r2SCAN+rVV10 gives Rb3CeTb2S6 in C2/m a formation energy from the elements of -2.16 eV atom⁻¹.
r2SCAN predicts that Hf4NiSi in I422 has a formation energy from the elements of -0.51 eV atom⁻¹.